Simulation summary

1. amorphous HfO2 between TiN(001) electrodes, interstitial F (1.7 Å into the amorphous HfO2 from the electrode's outer plane; nearest its centre are F at 0.0 Å, Ti at 2.0 Å and Hf at 2.1 Å) in a stack: PBEsol on r2SCAN geometries (remark: atoms' shifts narrowly missed their lab check; one small model of the interface; the stack has a lower, rebuilt form; includes a wider rearrangement of the stack; atoms move off their sites) defect-induced O 1s core-level binding-energy shift without final-state effects, for an individual atom 3.2 Å from the defect centre 0.23 eV, defect-induced initial-state O 1s binding-energy shift for one atom 3.6 Å from the defect center (lower-valued of 2 site types at that distance) -0.10 eV, defect-induced ΔEB(O 1s) (initial state, averaged over 2 atoms 3.6 Å from the defect center, higher of 2 distinct values there) 0.14 eV
2. amorphous HfO2 on amorphous InGa3Zn2O8, Sn on Ga's site with added H (charge +2; 2.3 Å into the amorphous InGa3Zn2O8 from the interface; nearest its centre are O at 1.3 Å, O at 1.8 Å and O at 2.2 Å) in a stack: PBEsol on HSE06 geometries (remark: atoms' shifts narrowly missed their lab check; one small model of the interface; includes a wider rearrangement of the stack; atoms move off their sites) defect-induced O 1s core-level binding-energy shift without final-state effects, for an individual atom 3.8 Å from the defect centre 0.39 eV, defect-induced O 1s core-level binding-energy shift without final-state effects, for an individual atom 4.2 Å from the defect centre 0.12 eV, defect-induced Ga 2p core-level binding-energy shift without final-state effects, for an individual atom 4.4 Å from the defect centre -0.09 eV, defect-induced O 1s core-level binding-energy shift without final-state effects, for an individual atom 4.4 Å from the defect centre -0.11 eV, defect-induced O 1s core-level binding-energy shift without final-state effects, for an individual atom 4.5 Å from the defect centre 0.36 eV
3. amorphous HfO2/monolayer WSe2 stack, O vacancy with added H (charge +3; 0.9 Å into the amorphous HfO2 from the interface; nearest its centre are H at 0.0 Å, O at 1.0 Å and Se at 2.6 Å) in a stack: PBEsol on HSE06+D3(BJ) geometries (remark: atoms' shifts narrowly missed their lab check; one small model of the interface; includes a wider rearrangement of the stack; an unsure alignment; atoms move off their sites; the passivant doesn't stay bonded at the defect) defect-induced O 1s core-level binding-energy shift without final-state effects, for an individual atom 4.0 Å from the defect centre 0.61 eV, defect-induced O 1s core-level binding-energy shift without final-state effects, for an individual atom 4.2 Å from the defect centre 0.84 eV, defect-induced Se 3d core-level binding-energy shift without final-state effects, for an individual atom 4.2 Å from the defect centre 0.28 eV
4. Al2O3 on a 4H-SiC(0001) substrate, O vacancy (charge 0; 2.1 Å into the amorphous Al2O3 from the interface at the C face (000-1) of 4H-SiC; nearest its centre are Al at 1.5 Å, Al at 1.7 Å and O at 2.0 Å) in a stack: PBEsol on HSE06 geometries (remark: atoms' shifts narrowly missed their lab check; one small model of the interface) defect-induced O 1s core-level binding-energy shift without final-state effects, for an individual atom 2.8 Å from the defect centre 0.58 eV, defect-induced Al 2p core-level binding-energy shift without final-state effects, for an individual atom 2.8 Å from the defect centre -0.04 eV, defect-induced O 1s core-level binding-energy shift without final-state effects, for an individual atom 2.9 Å from the defect centre -0.26 eV, defect-induced initial-state O 1s binding-energy shift for one atom 3.0 Å from the defect center (lower-valued of 2 site types at that distance) 0.09 eV, defect-induced ΔEB(O 1s) (initial state, one atom 3.0 Å from the defect center, higher of 2 distinct values there) 0.25 eV, defect-induced O 1s core-level binding-energy shift without final-state effects, for an individual atom 3.1 Å from the defect centre -0.31 eV
5. Al2O3/Ge(001) stack, O vacancy (charge +2; 3.5 Å into the amorphous Al2O3 from the interface; nearest its centre are O at 1.9 Å, Al at 1.9 Å and Al at 2.0 Å) in a stack: PBEsol on HSE06 geometries (remark: atoms' shifts narrowly missed their lab check; one small model of the interface; includes a wider rearrangement of the stack) defect-induced O 1s core-level binding-energy shift without final-state effects, for an individual atom 1.9 Å from the defect centre 0.06 eV, defect-induced Al 2p core-level binding-energy shift without final-state effects, for an individual atom 1.9 Å from the defect centre 1.24 eV, defect-induced Al 2p core-level binding-energy shift without final-state effects, for an individual atom 2.0 Å from the defect centre -0.05 eV, defect-induced O 1s core-level binding-energy shift without final-state effects, for an individual atom 2.4 Å from the defect centre 1.63 eV, defect-induced O 1s core-level binding-energy shift without final-state effects, for an individual atom 2.5 Å from the defect centre 2.46 eV, defect-induced initial-state O 1s binding-energy shift for one atom 2.7 Å from the defect center (lower-valued of 2 site types at that distance) 0.98 eV
6. HfO2/SiO2 on Si0.75Ge0.25(001) pseudomorphically strained to Si, Si dangling bond (backed by one Ge, one O and one Si) with added CH3 (charge 0; 0.2 Å into the amorphous SiO2 from the Si0.75Ge0.25/SiO2 interface at the channel's upper face; nearest its centre are C at 0.2 Å, H at 1.1 Å and H at 1.2 Å) in a stack: PBEsol on HSE06 geometries (remark: atoms' shifts narrowly missed their lab check; one small model of the interface; the alloy is an ordered stand-in) defect-induced O 1s core-level binding-energy shift without final-state effects, for an individual atom 4.1 Å from the defect centre 0.03 eV, defect-induced Si 2p core-level binding-energy shift without final-state effects, for an individual atom 4.2 Å from the defect centre 0.02 eV, defect-induced Si 2p core-level binding-energy shift without final-state effects, for an individual atom 4.6 Å from the defect centre 0.05 eV
7. SiO2 on Si(001), Si dangling bond (backed by three O) with Sb in place of the Si (charge 0; 3.0 Å into the amorphous SiO2 from the interface; nearest its centre are Sb at 0.0 Å, O at 1.9 Å and O at 1.9 Å) in a stack: PBEsol on HSE06 geometries (remark: atoms' shifts narrowly missed their lab check; one small model of the interface) defect-induced O 1s core-level binding-energy shift without final-state effects, for an individual atom 3.9 Å from the defect centre 0.06 eV, defect-induced O 1s core-level binding-energy shift without final-state effects, for an individual atom 4.1 Å from the defect centre -0.10 eV
8. GeO2 on (001) germanium (model 2), O dangling bond (backed by one Ge) (charge -1; 4.4 Å into the amorphous GeO2 from the interface; nearest its centre are O at 0.0 Å, Ge at 1.7 Å and Ge at 1.9 Å) in a stack: PBEsol on HSE06 geometries (remark: atoms' shifts narrowly missed their lab check; one small model of the interface) defect-induced O 1s core-level binding-energy shift without final-state effects, for an individual atom 0.0 Å from the defect centre -0.58 eV, defect-induced Ge 2p core-level binding-energy shift without final-state effects, for an individual atom 1.7 Å from the defect centre -0.37 eV, defect-induced Ge 2p core-level binding-energy shift without final-state effects, for an individual atom 1.9 Å from the defect centre -1.07 eV, defect-induced initial-state O 1s binding-energy shift for one atom 2.5 Å from the defect center (lower-valued of 2 site types at that distance) -1.50 eV, defect-induced ΔEB(O 1s) (initial state, one atom 2.5 Å from the defect center, higher of 2 distinct values there) -1.16 eV, defect-induced Ge 2p core-level binding-energy shift without final-state effects, for an individual atom 2.8 Å from the defect centre -0.77 eV
9. amorphous Al2O3 on amorphous InGaZnO4, O vacancy with added 2 Cl (charge 0; 0.4 Å into the amorphous InGaZnO4 from the interface; nearest its centre are Cl at 0.9 Å, Cl at 2.4 Å and Al at 2.5 Å) in a stack: PBEsol on HSE06 geometries (remark: atoms' shifts narrowly missed their lab check; one small model of the interface; includes a wider rearrangement of the stack) defect-induced O 1s core-level binding-energy shift without final-state effects, for an individual atom 3.9 Å from the defect centre -0.24 eV, defect-induced initial-state In 3d binding-energy shift for one atom 3.9 Å from the defect center (lower-valued of 2 site types at that distance) 0.00 eV, defect-induced ΔEB(In 3d) (initial state, one atom 3.9 Å from the defect center, higher of 2 distinct values there) 0.75 eV, defect-induced Ga 2p core-level binding-energy shift without final-state effects, for an individual atom 4.0 Å from the defect centre 0.06 eV, defect-induced O 1s core-level binding-energy shift without final-state effects, for an individual atom 4.7 Å from the defect centre -0.09 eV, defect-induced Ga 2p core-level binding-energy shift without final-state effects, for an individual atom 4.9 Å from the defect centre 0.03 eV
10. SiO2/4H-SiC structure (polar faces) after nitridation, O vacancy (charge 0; 4.3 Å into the amorphous SiO2 from the interface at the C face (000-1) of 4H-SiC; nearest its centre are Si at 1.3 Å, Si at 1.4 Å and O at 2.3 Å) in a stack: PBEsol on HSE06 geometries (remark: atoms' shifts narrowly missed their lab check; one small model of the interface) mean initial-state O 1s core-level shift (CLS) in binding energy due to the defect for 2 atoms at 2.6 Å from its centre -0.03 eV, defect-induced O 1s core-level binding-energy shift without final-state effects, for an individual atom 2.9 Å from the defect centre 0.13 eV, defect-induced Si 2p core-level binding-energy shift without final-state effects, for an individual atom 3.3 Å from the defect centre 0.13 eV, defect-induced O 1s core-level binding-energy shift without final-state effects, for an individual atom 3.4 Å from the defect centre 0.00 eV, defect-induced O 1s core-level binding-energy shift without final-state effects, for an individual atom 3.5 Å from the defect centre -0.07 eV, defect-induced O 1s core-level binding-energy shift without final-state effects, for an individual atom 3.6 Å from the defect centre 0.04 eV
11. a-HfO2/a-InGaZn4O7 stack, O vacancy with added 2 F (charge 0; 1.3 Å into the amorphous InGaZn4O7 from the interface; nearest its centre are F at 0.9 Å, F at 1.5 Å and Zn at 1.8 Å) in a stack: PBEsol on HSE06 geometries (remark: atoms' shifts narrowly missed their lab check; one small model of the interface) defect-induced initial-state O 1s binding-energy shift for one atom 3.1 Å from the defect center (lower-valued of 2 site types at that distance) 0.14 eV, defect-induced ΔEB(O 1s) (initial state, one atom 3.1 Å from the defect center, higher of 2 distinct values there) 0.23 eV, defect-induced initial-state O 1s binding-energy shift for one atom 3.2 Å from the defect center (lower-valued of 2 site types at that distance) -0.32 eV, defect-induced ΔEB(O 1s) (initial state, one atom 3.2 Å from the defect center, higher of 2 distinct values there) 0.01 eV, defect-induced O 1s core-level binding-energy shift without final-state effects, for an individual atom 3.3 Å from the defect centre 0.04 eV, defect-induced Zn 2p core-level binding-energy shift without final-state effects, for an individual atom 3.5 Å from the defect centre -0.44 eV
12. amorphous Al2O3 layer between (110)-oriented molybdenum electrodes with an additional 6.2 oxygen atoms per square nanometre, interstitial B (1.2 Å outside the electrode's outer plane; nearest its centre are B at 0.0 Å, O at 1.4 Å and Mo at 2.2 Å) in a stack: PBEsol on r2SCAN geometries (remark: atoms' shifts narrowly missed their lab check; one small model of the interface; the stack has a lower, rebuilt form; includes a wider rearrangement of the stack; atoms move off their sites) defect-induced O 1s core-level binding-energy shift without final-state effects, for an individual atom 3.0 Å from the defect centre -0.03 eV, defect-induced O 1s core-level binding-energy shift without final-state effects, for an individual atom 3.1 Å from the defect centre -0.47 eV, defect-induced initial-state O 1s binding-energy shift for one atom 3.3 Å from the defect center (lower-valued of 2 site types at that distance) -0.72 eV, defect-induced ΔEB(O 1s) (initial state, one atom 3.3 Å from the defect center, higher of 2 distinct values there) -0.12 eV, defect-induced Al 2p core-level binding-energy shift without final-state effects, for an individual atom 3.4 Å from the defect centre 0.17 eV, defect-induced O 1s core-level binding-energy shift without final-state effects, for an individual atom 3.5 Å from the defect centre 0.13 eV